cubic Cd<sub>16</sub>TeS<sub>15</sub> [Im-3m] by r2SCAN+rVV10 → computed band gap 0.4 eV
Zn3TeO6 [R-3] by G0W0 with spin-orbit coupling → computed band gap 3.8 eV
orthorhombic SnO<sub>2</sub> (tin(IV) oxide) [Pbca] by r²SCAN → computed band gap 2.0 eV [measured: SnO2 (phase not stated): band gap = 3.6 eV (macroscopic bulk)]
BeSi2C2 [P3m1] by HSE06 with spin-orbit coupling → computed band gap 0.2 eV
triclinic Hf<sub>5</sub>W<sub>3</sub>O<sub>19</sub> [P-1] by HSE → computed band gap 3.6 eV
trigonal Ba<sub>2</sub>ZrNbO<sub>6</sub> [P-3] by DD-r2SCANH with spin-orbit coupling → computed band gap 2.0 eV
monoclinic ScTa<sub>3</sub>N<sub>6</sub> [C2/m] by r²SCAN → computed band gap 2.1 eV
monoclinic PdPtS<sub>4</sub> [P2<sub>1</sub>/c] by HSE06 with spin-orbit coupling → computed band gap 1.2 eV
monoclinic LiY<sub>2</sub>CuSe<sub>4</sub> [P2<sub>1</sub>/c] by DD-r2SCANH with spin-orbit coupling → computed band gap 2.7 eV
monoclinic Tl<sub>11</sub>AgSr<sub>12</sub>Br<sub>24</sub>Cl<sub>12</sub> [Cm] by HSE → computed band gap 4.6 eV
orthorhombic LiBaAlAs<sub>2</sub> [Fddd] by r²SCAN → computed band gap 1.0 eV
orthorhombic Bi<sub>2</sub>SiO<sub>4</sub> [Ccce] by HSE → computed band gap 2.0 eV
orthorhombic CaY<sub>2</sub>ScAl<sub>3</sub>HfO<sub>12</sub> [Ibca] by r²SCAN → computed band gap 5.0 eV
trigonal Hg<sub>9</sub>O<sub>2</sub>F<sub>14</sub> [P-3] by HSE → computed band gap 2.1 eV
tetragonal CsBaSrLaMg<sub>8</sub>Al<sub>8</sub>N<sub>16</sub> [I-4] by DD-r2SCANH with spin-orbit coupling → computed band gap 4.1 eV
tetragonal Ta<sub>7</sub>Nb<sub>2</sub>Pb<sub>2</sub> [I4/mmm] by r²SCAN → computed band gap 0.0 eV